Crystal & Space group & Theory & Mean atomic volume [Å3/atom] \\
\hline
Ca5Ag2Sb & I4/mcm & r2SCAN meta-GGA & 29.8 \\